Calculated properties

Task: estimate the r2SCAN result for tetragonal CuNiPt2Ti2Zn2 [P-4m2, #115].
Answer: avg. Bader vol. (Ti) 9.3 Å3, avg. Bader vol. (Ni) 13.4 Å3, avg. Bader vol. (Pt) 21.4 Å3, avg. Bader vol. (Cu) 13.3 Å3 and avg. Bader vol. (Zn) 11.6 Å3

Task: estimate the r2SCAN result for orthorhombic Eu3InO6 [Cmc21, #36].
Answer: avg. Bader vol. (Eu) 15.1 Å3, avg. Bader vol. (In) 15.0 Å3 and avg. Bader vol. (O) 14.3 Å3

Q: What does r2SCAN+rVV10 give for rhombohedral Cs4Sn3SrTe9 [R3, #146]?
A: The avg. Bader vol. (Cs) is 41.9 Å3, the avg. Bader vol. (Sr) is 21.3 Å3, the avg. Bader vol. (Sn) is 25.9 Å3 and the avg. Bader vol. (Te) is 50.4 Å3.

Q: What does r2SCAN give for SrRh5P3 [Cmcm]?
A: The avg. Bader vol. (Sr) is 17.9 Å3, the avg. Bader vol. (Rh) is 16.1 Å3 and the avg. Bader vol. (P) is 15.0 Å3.

Task: estimate the r2SCAN+rVV10 result for InGaS3 [Cmc21].
Answer: avg. Bader vol. (In) 15.0 Å3, avg. Bader vol. (Ga) 12.8 Å3 and avg. Bader vol. (S) 27.9 Å3

Q: What does r2SCAN+U+rVV10 give for CsZn2CrI8 [R-3]?
A: The avg. Bader vol. (Cs) is 41.5 Å3, the avg. Bader vol. (Zn) is 15.6 Å3, the avg. Bader vol. (Cr) is 11.9 Å3 and the avg. Bader vol. (I) is 44.8 Å3.

Task: estimate the r2SCAN result for rhombohedral CaInNi5 [R-3m, #166].
Answer: avg. Bader vol. (Ca) 12.2 Å3, avg. Bader vol. (Ni) 13.7 Å3 and avg. Bader vol. (In) 18.7 Å3

Q: What does r2SCAN give for monoclinic Ga6NbV5 [P2/m, #10]?
A: The avg. Bader vol. (Nb) is 15.9 Å3, the avg. Bader vol. (V) is 12.0 Å3 and the avg. Bader vol. (Ga) is 16.8 Å3.

Task: estimate the r2SCAN+rVV10 result for triclinic Cl5O4Re2 [P1, #1].
Answer: avg. Bader vol. (Re) 11.9 Å3, avg. Bader vol. (O) 17.0 Å3 and avg. Bader vol. (Cl) 29.1 Å3

Q: What does r2SCAN+rVV10 give for tetragonal Cl5NbSTl2 [I4mm, #107]?
A: The avg. Bader vol. (Tl) is 29.4 Å3, the avg. Bader vol. (Nb) is 11.2 Å3, the avg. Bader vol. (S) is 28.3 Å3 and the avg. Bader vol. (Cl) is 27.3 Å3.

Q: What does r2SCAN give for triclinic Ag2KO6Se2 [P-1, #2]?
A: The avg. Bader vol. (K) is 18.7 Å3, the avg. Bader vol. (Ag) is 18.3 Å3, the avg. Bader vol. (Se) is 16.0 Å3 and the avg. Bader vol. (O) is 14.7 Å3.

Q: What does r2SCAN+U give for orthorhombic CoInO5Sr2 [Cmc21, #36]?
A: The avg. Bader vol. (Sr) is 15.7 Å3, the avg. Bader vol. (Co) is 9.0 Å3, the avg. Bader vol. (In) is 12.1 Å3 and the avg. Bader vol. (O) is 13.9 Å3.

Task: estimate the r2SCAN+U result for orthorhombic CaCrCsF6 [Imma, #74].
Answer: avg. Bader vol. (Cs) 39.4 Å3, avg. Bader vol. (Ca) 11.8 Å3, avg. Bader vol. (Cr) 7.4 Å3 and avg. Bader vol. (F) 16.1 Å3

Task: estimate the r2SCAN result for cubic Ag4InSr [F-43m, #216].
Answer: avg. Bader vol. (Sr) 18.3 Å3, avg. Bader vol. (Ag) 20.9 Å3 and avg. Bader vol. (In) 26.7 Å3

Task: estimate the r2SCAN result for tetragonal B2CaNiRu [I-4m2, #119].
Answer: avg. Bader vol. (Ca) 13.3 Å3, avg. Bader vol. (Ni) 12.5 Å3, avg. Bader vol. (Ru) 17.5 Å3 and avg. Bader vol. (B) 12.6 Å3

Task: estimate the r2SCAN result for trigonal ordered Ta1.5Nb0.5GaB [P3m1, #156].
Answer: avg. Bader vol. (Ta) 14.3 Å3, avg. Bader vol. (Nb) 14.1 Å3, avg. Bader vol. (Ga) 19.4 Å3 and avg. Bader vol. (B) 11.8 Å3

Task: estimate the r2SCAN result for tetragonal As2IrLaRh [P4/nmm, #129].
Answer: avg. Bader vol. (La) 20.5 Å3, avg. Bader vol. (Rh) 18.7 Å3, avg. Bader vol. (Ir) 20.5 Å3 and avg. Bader vol. (As) 17.1 Å3

Q: What does r2SCAN give for orthorhombic Al3CoHf2Ir2Zr [Amm2, #38]?
A: The avg. Bader vol. (Hf) is 13.3 Å3, the avg. Bader vol. (Zr) is 13.4 Å3, the avg. Bader vol. (Co) is 25.0 Å3, the avg. Bader vol. (Ir) is 28.1 Å3 and the avg. Bader vol. (Al) is 9.1 Å3.

Task: estimate the r2SCAN+rVV10 result for BaInSe2 [P21/c].
Answer: avg. Bader vol. (Ba) 28.4 Å3, avg. Bader vol. (In) 26.5 Å3 and avg. Bader vol. (Se) 39.7 Å3

Q: What does r2SCAN+rVV10 give for tetragonal CaClCsI2 [P4/mmm, #123]?
A: The avg. Bader vol. (Cs) is 42.8 Å3, the avg. Bader vol. (Ca) is 13.6 Å3, the avg. Bader vol. (I) is 54.4 Å3 and the avg. Bader vol. (Cl) is 37.4 Å3.

Q: What does r2SCAN give for monoclinic Ge2PdPt [P21/m, #11]?
A: The avg. Bader vol. (Pd) is 16.8 Å3, the avg. Bader vol. (Pt) is 19.4 Å3 and the avg. Bader vol. (Ge) is 14.5 Å3.

Task: estimate the r2SCAN result for tetragonal Ba3Cl2O5Yb2 [I4/mmm, #139].
Answer: avg. Bader vol. (Ba) 24.7 Å3, avg. Bader vol. (Yb) 12.3 Å3, avg. Bader vol. (O) 15.3 Å3 and avg. Bader vol. (Cl) 30.5 Å3

Task: estimate the r2SCAN+rVV10 result for rhombohedral Li3PuSe8Y3 [R-3m, #166].
Answer: avg. Bader vol. (Li) 4.1 Å3, avg. Bader vol. (Y) 15.0 Å3, avg. Bader vol. (Pu) 19.5 Å3 and avg. Bader vol. (Se) 36.2 Å3

Q: What does r2SCAN+rVV10 give for C17H17ClN2O [P-1]?
A: The avg. Bader vol. (C) is 9.8 Å3, the avg. Bader vol. (H) is 6.5 Å3, the avg. Bader vol. (O) is 17.6 Å3, the avg. Bader vol. (N) is 12.3 Å3 and the avg. Bader vol. (Cl) is 31.4 Å3.

Task: estimate the r2SCAN result for monoclinic IrO4Rb4 [C2/m, #12].
Answer: avg. Bader vol. (Rb) 26.1 Å3, avg. Bader vol. (Ir) 19.7 Å3 and avg. Bader vol. (O) 16.8 Å3

Q: What does r2SCAN give for monoclinic ordered Hf0.5Zr0.5Au3 [C2/m, #12]?
A: The avg. Bader vol. (Hf) is 12.9 Å3, the avg. Bader vol. (Zr) is 13.1 Å3 and the avg. Bader vol. (Au) is 19.9 Å3.

Q: What does r2SCAN+U give for orthorhombic Co3La4O9 [Pnma, #62]?
A: The avg. Bader vol. (La) is 18.4 Å3, the avg. Bader vol. (Co) is 9.6 Å3 and the avg. Bader vol. (O) is 13.2 Å3.

Q: What does r2SCAN give for tetragonal AuHf3Ru2 [P4/mmm, #123]?
A: The avg. Bader vol. (Hf) is 13.4 Å3, the avg. Bader vol. (Ru) is 21.3 Å3 and the avg. Bader vol. (Au) is 23.8 Å3.

Task: estimate the r2SCAN result for Ca2CoGe2 [C2/m].
Answer: avg. Bader vol. (Ca) 14.4 Å3, avg. Bader vol. (Co) 17.7 Å3 and avg. Bader vol. (Ge) 29.1 Å3

Task: estimate the r2SCAN result for tetragonal Co2HfZr2 [P4/mbm, #127].
Answer: avg. Bader vol. (Hf) 19.0 Å3, avg. Bader vol. (Zr) 14.9 Å3 and avg. Bader vol. (Co) 19.3 Å3

Task: estimate the r2SCAN result for hexagonal MnRhZn6 [P-6m2, #187].
Answer: avg. Bader vol. (Mn) 12.8 Å3, avg. Bader vol. (Rh) 17.6 Å3 and avg. Bader vol. (Zn) 13.1 Å3

Q: What does r2SCAN give for monoclinic Hf3SbTa [C2/m, #12]?
A: The avg. Bader vol. (Hf) is 18.3 Å3, the avg. Bader vol. (Ta) is 22.6 Å3 and the avg. Bader vol. (Sb) is 27.1 Å3.